PBE run on ScInAl2N4 [No. 156] (remark: without LO-TO splitting) finished: maximum zone-center phonon frequency (no LO-TO splitting) = 770 cm-1
PBEsol run on MgZnO2 [No. 160], (10-10) in-plane biaxial strain of -2.25% (remark: without LO-TO splitting) finished: maximum zone-center phonon frequency (no LO-TO splitting) = 560 cm-1
GFN1-xTB (tight binding) run on titanium diselenide, two-dimensional structure (remark: without LO-TO splitting) finished: maximum zone-center phonon frequency (no LO-TO splitting) = 243 cm-1
MACE-MPA-0 (machine-learned potential) run on NaLiIr2O4 [No. 10] (remark: without LO-TO splitting) finished: maximum zone-center phonon frequency (no LO-TO splitting) = 491 cm-1
PET-OMat-S (machine-learned potential) run on SnGeTe2 [No. 123], +2% equibiaxial strain in (100), other strain components zero (remark: without LO-TO splitting) finished: maximum zone-center phonon frequency (no LO-TO splitting) = 69 cm-1
SevenNet-0 (machine-learned potential) run on CoHgPb4 [I422] (remark: without LO-TO splitting) finished: maximum zone-center phonon frequency (no LO-TO splitting) = 154 cm-1
PET-MAD-S 1.6 (machine-learned potential) run on In5AlP2As4 [Pm] (remark: without LO-TO splitting) finished: maximum zone-center phonon frequency (no LO-TO splitting) = 360 cm-1
MACE-MPA-0 (machine-learned potential) run on Fe2CoNi [P4/mmm] (remark: without LO-TO splitting) finished: maximum zone-center phonon frequency (no LO-TO splitting) = 248 cm-1
MEAM (force field) run on Fe2Co3Ni2 [No. 107] (remark: without LO-TO splitting) finished: maximum zone-center phonon frequency (no LO-TO splitting) = 292 cm-1
PET-OMAD-S (machine-learned potential) run on cubic CaTiO3 [Pm-3m] (remark: without LO-TO splitting) finished: maximum zone-center phonon frequency (no LO-TO splitting) = 574 cm-1
r2SCAN run on Ge3Si [No. 156], (0001) in-plane biaxial strain of -1.5% (remark: without LO-TO splitting) finished: maximum zone-center phonon frequency (no LO-TO splitting) = 415 cm-1
WC run on Mg3HgF8 [C2/m] (remark: without LO-TO splitting) finished: maximum zone-center phonon frequency (no LO-TO splitting) = 509 cm-1
PBE+D3(BJ) run on BiTeCl [P63mc], -1% biaxial strain in the (0001) plane (remark: without LO-TO splitting) finished: maximum zone-center phonon frequency (no LO-TO splitting) = 197 cm-1
MACE-MPA-0 (machine-learned potential) run on TaMo2Co8Ni [No. 25] (remark: without LO-TO splitting) finished: maximum zone-center phonon frequency (no LO-TO splitting) = 250 cm-1
MACE-MPA-0 (machine-learned potential) run on AlScO3 [No. 221] (remark: without LO-TO splitting) finished: maximum zone-center phonon frequency (no LO-TO splitting) = 845 cm-1
MACE-MPA-0 (machine-learned potential) run on ScNbIr6B [No. 216] (remark: without LO-TO splitting) finished: maximum zone-center phonon frequency (no LO-TO splitting) = 651 cm-1